compound & symmetry & case & theory & remark & heat of formation [eV per atom] \\
\hline
orthorhombic Pt$_{3}$Pd$_{3}$Ta$_{2}$Mg$_{4}$ & Pmma, orthorhombic & 2/2 superlattice & r2SCAN+SOC & doubtful: it includes the strain energy of another functional's geometry & -0.67 \\
orthorhombic Cu$_{2}$PbO$_{3}$ & Pmmn, orthorhombic & - & LDA & doubtful: it includes the strain energy of another functional's geometry & -0.80 \\
Ta2Ni3 & P4/nmm & - & LDA & doubtful: it includes the strain energy of another functional's geometry & -0.31 \\
Ga2S2Te & I41md & - & HSE06 & - & -0.68 \\
monoclinic ordered BaMo$_{0.5}$W$_{0.5}$O$_{4}$ & P2/c, monoclinic & 2/2 superlattice & PBEsol & - & -2.63 \\
V2IrRh & Cmmm & 2 + 2 superlattice & PBEsol & - & -0.46 \\
cubic TiY$_{3}$O & Pm-3m, cubic & - & HSE06 & doubtful: it includes the strain energy of another functional's geometry & -1.11 \\
tetragonal Zn$_{2}$CuPtLa & P4/nmm, tetragonal & - & PBEsol & - & -0.51 \\